Simulation summary

Cd2SeTe (space group P-4m2)
functional: PBEsol+D3(BJ)
calculated VBM–CBM gap: 0.62 eV

InAlN2 (space group P3m1)
functional: PBE
average volume per atom: 13.3 Å³/atom

K2NiF4-type Ca2SiO4
functional: LDA
remark: doubtful: it includes the strain energy of another functional's geometry
E_form: -3.39 eV per atom
experiment: Ca2SiO4 (β, P21/c): formation enthalpy = -538 kcal/mol (single crystal, 298 K)

TaNb3As2P2 (space group Cm)
functional: PET-OMat-S (machine-learned potential)
average volume per atom: 17.0 Å³/atom